Calculated properties

RaAg2GeS4 in P3121 by r2SCAN+rVV10 => D_calc 5.41 g/cc, energy relative to the most stable decomposition products -25 meV per atom, crystal binding energy relative to isolated atoms 3.95 eV atom⁻¹
Sb2As2OSe2S3 in P21 by r2SCAN+D4 => D_calc 4.48 g/cc, energy relative to the most stable decomposition products 35 meV per atom
WTeO6 in P21/c by r2SCAN+U => D_calc 7.01 g/cc, energy relative to the most stable decomposition products 18 meV per atom
LiTaO2 in P63/mmc by r²SCAN => D_calc 9.63 g/cc, energy relative to the most stable decomposition products -28 meV per atom, crystal binding energy relative to isolated atoms 6.39 eV atom⁻¹
LiMg4CoF12 in P21 by r²SCAN => D_calc 3.34 g/cc, energy relative to the most stable decomposition products 8 meV per atom, crystal binding energy relative to isolated atoms 4.71 eV atom⁻¹
LiTaB3 in R-3m by r2SCAN+rVV10 => D_calc 7.13 g/cc, energy relative to the most stable decomposition products 24 meV per atom, crystal binding energy relative to isolated atoms 6.34 eV atom⁻¹, density of states at the Fermi level 0.21 per eV per atom
B15PN16 in C2/m by HSE06+D3 => D_calc 2.29 g/cc, energy relative to the most stable decomposition products 69 meV per atom
ordered AlSb0.5P0.5 in I-42d by r2SCAN+rVV10 => D_calc 3.52 g/cc, energy relative to the most stable decomposition products 36 meV per atom, crystal binding energy relative to isolated atoms 3.90 eV atom⁻¹
CaN8 in Im-3m by r²SCAN => D_calc 1.47 g/cc, energy relative to the most stable decomposition products 39 meV per atom, crystal binding energy relative to isolated atoms 4.68 eV atom⁻¹, density of states at the Fermi level 0.43 per eV per atom
HfZrCN in P4/mmm by r²SCAN => D_calc 10.00 g/cc, energy relative to the most stable decomposition products 1 meV per atom, crystal binding energy relative to isolated atoms 7.69 eV atom⁻¹, density of states at the Fermi level 0.22 per eV per atom
Y(BF4)3 in Fm-3c by r²SCAN => D_calc 2.55 g/cc, energy relative to the most stable decomposition products 30 meV per atom, crystal binding energy relative to isolated atoms 5.46 eV atom⁻¹
Sr8Bi3SbTe2 in Pm by r2SCAN+rVV10 => D_calc 5.01 g/cc, energy relative to the most stable decomposition products 126 meV per atom, crystal binding energy relative to isolated atoms 3.52 eV atom⁻¹
Ba2Ti13O22 in Cc by r2SCAN+U => D_calc 4.85 g/cc, energy relative to the most stable decomposition products -27 meV per atom
AgTaMo2S6 in Cmcm by r2SCAN+rVV10 => D_calc 5.87 g/cc, crystal binding energy relative to isolated atoms 5.14 eV atom⁻¹
Mg2Pd6B in P-62m by r²SCAN => D_calc 9.09 g/cc, energy relative to the most stable decomposition products 180 meV per atom, crystal binding energy relative to isolated atoms 4.21 eV atom⁻¹, density of states at the Fermi level 0.36 per eV per atom
SnP2O6F2 in P-3 by r²SCAN => D_calc 3.44 g/cc, energy relative to the most stable decomposition products -50 meV per atom, crystal binding energy relative to isolated atoms 5.02 eV atom⁻¹
Ta11CrGe24 in C222 by PBEsol => D_calc 11.15 g/cc, energy relative to the most stable decomposition products 16 meV per atom, density of states at the Fermi level 0.39 per eV per atom
Sc8HfB12N2F in R3m by PBEsol => D_calc 4.74 g/cc, energy relative to the most stable decomposition products 25 meV per atom, density of states at the Fermi level 0.28 per eV per atom
SmRh2Si2 in I4/mmm by r²SCAN => D_calc 8.24 g/cc, energy relative to the most stable decomposition products -94 meV per atom, density of states at the Fermi level 0.46 per eV per atom
BaBiSbTe in R3m by r2SCAN+rVV10 => D_calc 6.62 g/cc, energy relative to the most stable decomposition products 187 meV per atom, crystal binding energy relative to isolated atoms 3.40 eV atom⁻¹
Ba2Sc6Te9 in P-62m by r²SCAN => D_calc 5.20 g/cc, energy relative to the most stable decomposition products 48 meV per atom, crystal binding energy relative to isolated atoms 4.40 eV atom⁻¹, density of states at the Fermi level 0.23 per eV per atom
Na2ScIO6 in R-3 by r²SCAN => D_calc 4.47 g/cc, energy relative to the most stable decomposition products -47 meV per atom, crystal binding energy relative to isolated atoms 4.26 eV atom⁻¹
TiSb(PO4)3 in R-3 by r2SCAN+U+rVV10 => D_calc 3.44 g/cc, energy relative to the most stable decomposition products -4 meV per atom
MnTcO5 in I-4 by r²SCAN => D_calc 4.26 g/cc, energy relative to the most stable decomposition products 77 meV per atom, crystal binding energy relative to isolated atoms 5.02 eV atom⁻¹